magnesium hafnate (MgHfO3) (R-3, #148), (10-11) face, thickness t = 13.1 Å
functional: HSE06
surface energy: 1.53 J m-2

NiCo2Se4 (0 1 0) (C2/m, #12), thickness t = 5.3 Å
functional: PBEsol
net spin moment: 0.13 μB/atom

Mn2CoBi3S6 (C2/m, #12)
functional: HSE06
calculated bandgap energy: 0.00 eV

Ni2In2Bi (P3m1, #156), neutral interstitial Ni (Ni_i), 30-site supercell, all Δμ = 0 relative to the elemental phases
functional: PET-OMat-S (machine-learned potential)
formation energy: 0.69 eV

AgIrAu10 (P-1, #2)
functional: r2SCAN
density of states N(E) averaged over approximately EF ± 0.4 eV: 0.355 states/eV per atom
G_VRH: 26.95 GPa
Young's modulus (Voigt–Reuss–Hill average): 76.50 GPa
maximum zone-centre phonon frequency ω_max of the modelled cell: 162.3 1/cm
formation energy referenced to the C2/m phases of IrAu5 and AgAu5: 14.38 meV/atom
isotropic Poisson ratio (VRH): 0.419

MgCd2Hg2S5 (1 0 0) (I-4m2, #119), thickness t = 6.2 Å
functional: LDA
remark: doubtful: it includes the strain energy of another functional's geometry
surface energy: 0.60 J m-2

Nb3Mo3CoAl (R3, #146), neutral vacant Co site (VCo), 32 atoms per supercell
functional: r2SCAN
mean outward NN displacement Δr around the defect: 0.018 Å
maximum atomic displacement in the host lattice: 0.159 Å

MoFePtNi (1 0 0) (I-4m2, #119), thickness t = 7.2 Å
functional: EAM (force field)
surface energy: 2.23 J m-2